{"formula": "alpha-Al2O3", "case": "Se_O defect, charge 0, atom: Al with 5 O at 1.77 to 2.12 Å and 1 Se at 2.15 Å, 2.2 Å from the defect", "xc": "HSE06 ΔSCF on r²SCAN geometries", "remark": "such values missed their lab check, which had only other elements", "Al 2p core-level binding energy shift from the defect-free crystal [eV]": -0.53}
{"formula": "wurtzite AlN", "case": "Ti_Al defect, charge +1, atom: Al with 4 N at 1.88 to 1.92 Å, 3.1 Å from the defect", "xc": "r²SCAN ΔSCF", "remark": "such values missed their lab check, which had only other elements", "Al 2p core-level binding energy shift from the defect-free crystal [eV]": 0.56, "initial-state contribution to the Al 2p core-level shift relative to the perfect crystal [eV]": 0.60, "core-hole screening component of the aluminum 2p XPS chemical shift vs. the defect-free crystal [eV]": -0.04}